Computed values

1. decomposition CH₃O* → CH₃* + O* over Si-terminated PtSi(011), indexed with b < a < c: harmonic transition-state theory on optB88-vdW//rev-vdW-DF2 (remark: the same calculation in rev-vdW-DF2 missed its lab check on barriers) log10(kf/s⁻¹) at 200 °C -9.7, log10(kf/s⁻¹) at 300 °C -5.9, log10(kf/s⁻¹) at 400 °C -3.1
2. the reaction SiClN(CH3)2* → N(CH3)2* + SiCl* on Si-terminated C49-TiSi2(021) (axes a < c < b): harmonic transition-state theory on r²SCAN+rVV10//rev-vdW-DF2 (remark: the same calculation in rev-vdW-DF2 missed its lab check on barriers) log10(kf/s⁻¹) at 200 °C 10.0, log10(kf/s⁻¹) at 300 °C 10.6, log10(kf/s⁻¹) at 400 °C 11.0, log10 of the reverse rate constant in s⁻¹ at 300 °C, per site at unit coverages 6.5
3. the reaction SiClF* → SiCl* + F* on Ni-terminated δ-Ni2Si(100) (axes b < a < c): harmonic transition-state theory on rev-vdW-DF2 (remark: this method missed its lab check on barriers) log10(kf/s⁻¹) at 200 °C 2.0, log10(kf/s⁻¹) at 300 °C 3.9, log10(kf/s⁻¹) at 400 °C 5.3, log10 of the reverse rate constant in s⁻¹ at 300 °C, per site at unit coverages 8.7
4. reaction Ru(EtCp)* + O* → Ru(cyclo[C(CH2CH2)CHCHCHCH])* + OH* on Ru(10-11): harmonic transition-state theory on RPBE//rev-vdW-DF2 log₁₀(k1/s⁻¹), forward step, per site with θ = 1 for each adsorbed reactant, T = 200 °C -5.6, log₁₀(k1/s⁻¹), forward step, per site with θ = 1 for each adsorbed reactant, T = 300 °C -2.5, log₁₀(k1/s⁻¹), forward step, per site with θ = 1 for each adsorbed reactant, T = 400 °C -0.3, log10 of the reverse rate constant in s⁻¹ at 300 °C, per site at unit coverages 4.1
5. SiH₃SiH₂SiH₂* → SiH₃SiH₂* + SiH₂* on the Si-terminated ZrSi₂(021) surface (c < a < b): harmonic transition-state theory on r²SCAN+rVV10//rev-vdW-DF2 (remark: the same calculation in rev-vdW-DF2 missed its lab check on barriers) log10(kf/s⁻¹) at 200 °C 5.7, log10(kf/s⁻¹) at 300 °C 7.0, log10(kf/s⁻¹) at 400 °C 7.9, log10 of the reverse rate constant in s⁻¹ at 300 °C, per site at unit coverages 1.2
6. reaction between surface-bound Al(CH₃) and H that leaves Al and CH₄ adsorbed on the (111) plane of copper: harmonic transition-state theory on optB88-vdW//rev-vdW-DF2 (remark: the same calculation in rev-vdW-DF2 missed its lab check on barriers) log₁₀(k1/s⁻¹), forward step, per site with θ = 1 for each adsorbed reactant, T = 200 °C -6.3, log₁₀(k1/s⁻¹), forward step, per site with θ = 1 for each adsorbed reactant, T = 300 °C -3.0, log₁₀(k1/s⁻¹), forward step, per site with θ = 1 for each adsorbed reactant, T = 400 °C -0.6, log10 of the reverse rate constant in s⁻¹ at 300 °C, per site at unit coverages -0.8
7. CoF₂* dissociation to CoF* + F* on the CoSi(100) surface exposing both Co and Si: harmonic transition-state theory on optB88-vdW//rev-vdW-DF2 (remark: the same calculation in rev-vdW-DF2 missed its lab check on barriers; no saddle, as the path falls straight to the products) log10(kf/s⁻¹) at 200 °C 12.8, log10(kf/s⁻¹) at 300 °C 12.8, log10(kf/s⁻¹) at 400 °C 12.8, log10 of the reverse rate constant in s⁻¹ at 300 °C, per site at unit coverages 8.0
8. elementary step H₂* + Br* → HBr* + H* on tetragonal WSi₂(112) with Si termination: harmonic transition-state theory on rev-vdW-DF2 (remark: this method missed its lab check on barriers) log₁₀(k1/s⁻¹), forward step, per site with θ = 1 for each adsorbed reactant, T = 200 °C -1.1, log₁₀(k1/s⁻¹), forward step, per site with θ = 1 for each adsorbed reactant, T = 300 °C 0.7, log₁₀(k1/s⁻¹), forward step, per site with θ = 1 for each adsorbed reactant, T = 400 °C 1.9, log10 of the reverse rate constant in s⁻¹ at 300 °C, per site at unit coverages 10.2
9. MoOI_ads → MoI_ads + O_ads on silicon-terminated tetragonal MoSi₂(112): harmonic transition-state theory on rev-vdW-DF2 (remark: this method missed its lab check on barriers) log10(kf/s⁻¹) at 200 °C 2.5, log10(kf/s⁻¹) at 300 °C 4.3, log10(kf/s⁻¹) at 400 °C 5.5, log10 of the reverse rate constant in s⁻¹ at 300 °C, per site at unit coverages 4.3
10. the reaction MoO(NH2)Cl3* + H* → MoO(NH2)Cl2* + HCl* on Mo/N-terminated β-Mo2N(001): harmonic transition-state theory on r²SCAN+rVV10//rev-vdW-DF2 (remark: the same calculation in rev-vdW-DF2 missed its lab check on barriers; close to its periodic image, so may depend on the cell's size; probably too high; only an estimate, as no saddle converged) log₁₀(k1/s⁻¹), forward step, per site with θ = 1 for each adsorbed reactant, T = 200 °C -0.8, log₁₀(k1/s⁻¹), forward step, per site with θ = 1 for each adsorbed reactant, T = 300 °C 1.9, log₁₀(k1/s⁻¹), forward step, per site with θ = 1 for each adsorbed reactant, T = 400 °C 3.8, log10 of the reverse rate constant in s⁻¹ at 300 °C, per site at unit coverages 11.9
11. the reaction Al(CH3CH(CH2)CH3)(iPr-amd)* → Al(iPr-amd)* + CH3CH(CH2)CH3* on Al/Co-terminated CoAl(110), iPr-amd: N,N'-diisopropylacetamidinate: harmonic transition-state theory on optB88-vdW//rev-vdW-DF2 (remark: the same calculation in rev-vdW-DF2 missed its lab check on barriers) log10(kf/s⁻¹) at 200 °C 11.9, log10(kf/s⁻¹) at 300 °C 12.4, log10(kf/s⁻¹) at 400 °C 12.7, log10 of the reverse rate constant in s⁻¹ at 300 °C, per site at unit coverages 8.4
12. SiI₂OC(CH₃)(CHC(CH₃)(O))(a) → SiIOC(CH₃)(CHC(CH₃)(O))(a) + I(a) on NiSi (111) with Ni/Si termination: harmonic transition-state theory on rev-vdW-DF2 (remark: this method missed its lab check on barriers; no saddle was found on the path) log10(kf/s⁻¹) at 200 °C 11.8, log10(kf/s⁻¹) at 300 °C 12.2, log10(kf/s⁻¹) at 400 °C 12.6, log10 of the reverse rate constant in s⁻¹ at 300 °C, per site at unit coverages 8.1
13. the reaction CH3CH2CH2* → CH3CHCH2* + H* on Rh(211): harmonic transition-state theory on optB88-vdW//rev-vdW-DF2 (remark: the same calculation in rev-vdW-DF2 missed its lab check on barriers) log10(kf/s⁻¹) at 200 °C 11.8, log10(kf/s⁻¹) at 300 °C 11.9, log10(kf/s⁻¹) at 400 °C 12.1, log10 of the reverse rate constant in s⁻¹ at 300 °C, per site at unit coverages 7.1
14. reaction Mo(PhEt)2* + O* → Mo(cyclo[C(CHCH3)CHCHCHCHCH])(PhEt)* + OH* on Mo(110), PhEt: ethylbenzene: harmonic transition-state theory on rev-vdW-DF2 (remark: this method missed its lab check on barriers) log₁₀(k1/s⁻¹), forward step, per site with θ = 1 for each adsorbed reactant, T = 200 °C 0.2, log₁₀(k1/s⁻¹), forward step, per site with θ = 1 for each adsorbed reactant, T = 300 °C 2.4, log₁₀(k1/s⁻¹), forward step, per site with θ = 1 for each adsorbed reactant, T = 400 °C 4.0, log10 of the reverse rate constant in s⁻¹ at 300 °C, per site at unit coverages -19.2
15. SiH₃Cl* dissociation to SiH₂Cl* + H* over Si-terminated TiSi(210) (lattice constants b < c < a): harmonic transition-state theory on r²SCAN+rVV10//rev-vdW-DF2 (remark: the same calculation in rev-vdW-DF2 missed its lab check on barriers) log10(kf/s⁻¹) at 200 °C 12.0, log10(kf/s⁻¹) at 300 °C 12.3, log10(kf/s⁻¹) at 400 °C 12.5, log10 of the reverse rate constant in s⁻¹ at 300 °C, per site at unit coverages 12.0, log10 of the probability of reaction per surface impingement from the gas at 300 °C 0.0
16. the reaction Al(CH3)3Cl* → Al(CH3)3* + Cl* on Al/Ni-terminated NiAl(110): harmonic transition-state theory on RPBE//rev-vdW-DF2 (remark: only an estimate, as no saddle converged) log10(kf/s⁻¹) at 200 °C 11.8, log10(kf/s⁻¹) at 300 °C 12.0, log10(kf/s⁻¹) at 400 °C 12.2, log10 of the reverse rate constant in s⁻¹ at 300 °C, per site at unit coverages 13.1
17. elementary step TiF* → Ti* + F* on the (0001) surface of Ti₅Si₃ with mixed Si/Ti termination: harmonic transition-state theory on rev-vdW-DF2 (remark: this method missed its lab check on barriers) log10(kf/s⁻¹) at 200 °C 5.1, log10(kf/s⁻¹) at 300 °C 6.5, log10(kf/s⁻¹) at 400 °C 7.4
18. the reaction NH* + O* → OH* + N* on Si-terminated NbSi2(10-12): harmonic transition-state theory on optB88-vdW//rev-vdW-DF2 (remark: the same calculation in rev-vdW-DF2 missed its lab check on barriers; the surface itself rearranges) log₁₀(k1/s⁻¹), forward step, per site with θ = 1 for each adsorbed reactant, T = 200 °C 1.4, log₁₀(k1/s⁻¹), forward step, per site with θ = 1 for each adsorbed reactant, T = 300 °C 3.4, log₁₀(k1/s⁻¹), forward step, per site with θ = 1 for each adsorbed reactant, T = 400 °C 4.8, log10 of the reverse rate constant in s⁻¹ at 300 °C, per site at unit coverages 11.2
19. conversion of adsorbed CH₃CH(CH₃)NC(CH₃)O and adsorbed oxygen into adsorbed CH₃CH(CH₂)NC(CH₃)O and adsorbed OH on Co(0001): harmonic transition-state theory on optB88-vdW//rev-vdW-DF2 (remark: the same calculation in rev-vdW-DF2 missed its lab check on barriers) log₁₀(k1/s⁻¹), forward step, per site with θ = 1 for each adsorbed reactant, T = 200 °C -2.3, log₁₀(k1/s⁻¹), forward step, per site with θ = 1 for each adsorbed reactant, T = 300 °C 0.3, log₁₀(k1/s⁻¹), forward step, per site with θ = 1 for each adsorbed reactant, T = 400 °C 2.2, log10 of the reverse rate constant in s⁻¹ at 300 °C, per site at unit coverages 4.0
20. MoF₆_ads → MoF₅_ads + F_ads on silicon-terminated Mo₃Si(110): harmonic transition-state theory on rev-vdW-DF2 (remark: this method missed its lab check on barriers; the barrier may be too low, as DFT didn't follow the whole path) log10(kf/s⁻¹) at 200 °C 5.3, log10(kf/s⁻¹) at 300 °C 6.4, log10(kf/s⁻¹) at 400 °C 7.1, log10 of the reverse rate constant in s⁻¹ at 300 °C, per site at unit coverages -3.5, log10 of the probability of reaction per surface impingement from the gas at 300 °C 0.0
21. reaction Ti(N(CH3)2)2(NH2)Cl* → Ti(N(CH3)2)2(NH)Cl* + H* on N/Ti-terminated TiN(100): harmonic transition-state theory on RPBE//rev-vdW-DF2 log10(kf/s⁻¹) at 200 °C 1.3, log10(kf/s⁻¹) at 300 °C 3.3, log10(kf/s⁻¹) at 400 °C 4.8, log10 of the reverse rate constant in s⁻¹ at 300 °C, per site at unit coverages 5.4
22. dissociation of adsorbed AlH(CH₃)₂Cl into adsorbed AlH(CH₃)Cl and CH₃ on the Al-terminated Al₃Ta(110) surface: harmonic transition-state theory on optB88-vdW//rev-vdW-DF2 (remark: the same calculation in rev-vdW-DF2 missed its lab check on barriers) log10(kf/s⁻¹) at 200 °C 3.4, log10(kf/s⁻¹) at 300 °C 4.8, log10(kf/s⁻¹) at 400 °C 5.7, log10 of the reverse rate constant in s⁻¹ at 300 °C, per site at unit coverages 2.6
23. dissociation step *C₂H₅ → *CH₃ + *CH₂ on the (110) facet of RhAl terminated by both Al and Rh: harmonic transition-state theory on RPBE//rev-vdW-DF2 log10(kf/s⁻¹) at 200 °C -3.1, log10(kf/s⁻¹) at 300 °C -0.4, log10(kf/s⁻¹) at 400 °C 1.4, log10 of the reverse rate constant in s⁻¹ at 300 °C, per site at unit coverages 6.1
24. reaction TaHCp2* → TaH(Cp)* + (Cp)* on Si-terminated TaSi2(10-12): harmonic transition-state theory on RPBE//rev-vdW-DF2 (remark: the barrier may be far too high, as the path may not begin at the reactant's lowest pose) log10(kf/s⁻¹) at 200 °C 0.5, log10(kf/s⁻¹) at 300 °C 2.6, log10(kf/s⁻¹) at 400 °C 4.1, log10 of the reverse rate constant in s⁻¹ at 300 °C, per site at unit coverages -6.8